Simulation summary

Task: estimate the DFT-r2SCAN result for fcc tantalum (remark: doubtful: it includes the strain energy of another functional's geometry).
Answer: relative total energy (P42/mnm phase taken as zero) 248.8 meV atom⁻¹

Q: What does SevenNet-0+D3(BJ) (machine-learned potential) give for ZnO in F-43m?
A: The relative total energy (P42/mnm phase taken as zero) is -30.28 meV atom⁻¹.

Q: What does rev-vdW-DF2 give for NiBr2 in P-3m1 (started as C2/m) (remark: doubtful: the cells may be in different spin or electronic states, so their differences needn't come from the stated change)?
A: The relative total energy (P42/mnm phase taken as zero) is -75.90 meV atom⁻¹.

Task: estimate the PBEsol+D3(BJ) result for beryllium oxide in Fm-3m, cubic.
Answer: relative total energy (P42/mnm phase taken as zero) 375.0 meV atom⁻¹